Calculated properties

With Meep, on r²SCAN+U with the gap of HSE06, we obtain for Ni9O10 (P-1) an extinction ratio of the wire grid at 365 nm of 6.1 dB and a wire grid polarizer transmission (365 nm) of 82 %. With Meep, on r²SCAN, we obtain for Hf2B2Bi (P-6m2) an extinction ratio of the wire grid at 365 nm of 28.9 dB and a wire grid polarizer transmission (365 nm) of 65 %. Calculations on Ca12Al8Sb15As (Pm) with Meep, on r²SCAN with the gap of HSE06 (remark: a lower bound) yield an extinction ratio of the wire grid at 365 nm of 67.6 dB. With Meep, on r²SCAN with the gap of HSE06, we obtain for Hf4Ni4Ga2SbAs (C2) an extinction ratio of the wire grid at 365 nm of 66.4 dB and a wire grid polarizer transmission (365 nm) of 58 %. Calculations on HfIr3B (Pm-3m) with Meep, on r²SCAN yield an extinction ratio of the wire grid at 365 nm of 50.9 dB and a wire grid polarizer transmission (365 nm) of 55 %. With Meep, on r²SCAN, we obtain for Y8P3S4 (C2/m) an extinction ratio of the wire grid at 365 nm of 14.1 dB and a wire grid polarizer transmission (365 nm) of 69 %. Calculations on Rh11VO18 (P3) (gap: own, wavelength: 365, period: 100, width: 30, height: 150) with Meep, on r²SCAN+U yield an extinction ratio of the wire grid at 365 nm of 27.3 dB and a wire grid polarizer transmission (365 nm) of 65 %. With Meep, on PBEsol with the gap of HSE06, we obtain for ZrPtSn (F-43m) (gap: HSE06, wavelength: 365, period: 100, width: 30, height: 150) an extinction ratio of the wire grid at 365 nm of 46.0 dB and a wire grid polarizer transmission (365 nm) of 61 %.